At the PBE level, Nb2Y5LaO14 (C2/m) (remark: doubtful: the cell and its end members may not have kept one structure) shows a formation energy referenced to the Cmcm phases of La3NbO7 and Y3NbO7 of -16.83 meV atom⁻¹.